| Formula | Symmetry | Functional | Result |
|---|---|---|---|
| ordered Zr<sub>2</sub>Ga<sub>2.5</sub>Al<sub>0.5</sub> | P4/m, tetragonal | r²SCAN | electrons per atom (filled shells, Zr 4d) 3.2; band centre from the Fermi level (filled shells, Zr 4d) -1.90 eV; electrons per atom (filled shells, Ga 4s) 1.1; band centre from the Fermi level (filled shells, Ga 4s) -6.37 eV; electrons per atom (filled shells, Ga 4p) 2.1; band centre from the Fermi level (filled shells, Ga 4p) -2.87 eV |
| IrCu6Zn10 | P-31m | r²SCAN | resistivity times mean free path along worst axis 13.4 ×10⁻¹⁶ Ω m² |
| wollastonite-1A (CaSiO<sub>3</sub>) | - | r²SCAN | mean Bader charge (Ca) 1.63 e; mean Bader charge (Si) 3.32 e; mean Bader charge (O) -1.65 e |
| MnTa4Se8 | F-43m | r²SCAN shifted to the HSE06 gap | direct absorption at 589 nm 18 per μm; efficiency of an ideal solar cell 0.5 μm thick by direct absorption 24.2 % |